Computed values

- HfZrO4 (Pc), Si on Hf's site next to a vacancy of O, polar orthorhombic phase, Hf and Zr in alternate (001) planes, charge +1, spin 1/2, on the O site with 2 Hf and 2 Zr at a mean 2.19 Å, about C1 symmetry, nucleus: Hf with 7 O at 2.07 to 2.26 Å, 3.77 Å from the atom with the most spin: HSE06 (remark: hardly checked against measurements for such a metal; this charge is never the stable one; the isotropic part lacks core polarization) principal ¹⁷⁷Hf hyperfine value (smallest in size) 11.4 MHz, principal ¹⁷⁷Hf hyperfine value (middle in size) 11.5 MHz, principal ¹⁷⁷Hf hyperfine value (largest in size) 13.0 MHz
- monoclinic hafnium oxide (P21/c), Y_{Hf}-Sn_{Hf}, charge 0, spin 1/2, about C1 symmetry, nucleus: Hf with 7 O at 2.00 to 2.32 Å, 2.16 Å from the atom with the most spin: HSE06 (remark: the isotropic part lacks core polarization) principal ¹⁷⁷Hf hyperfine value (smallest in size) -22.6 MHz, principal ¹⁷⁷Hf hyperfine value (middle in size) -25.0 MHz, principal ¹⁷⁷Hf hyperfine value (largest in size) -26.5 MHz